{"formula": "Sc4PSe2S", "sg": "P2/m", "case": "neutral Se vacancy (site 2 of 2), 32-atom cell", "xc": "r2SCAN-L", "near-Fermi-level density of states (DOS, window half-width ≈ 0.4 eV) [states/eV per atom]": 0.498}
{"formula": "Ti6Ni7", "sg": "R-3m", "case": "neutral Ti vacancy (15-fold site), supercell of 52 atoms", "xc": "PBEsol", "near-Fermi-level density of states (DOS, window half-width ≈ 0.4 eV) [states/eV per atom]": 1.114}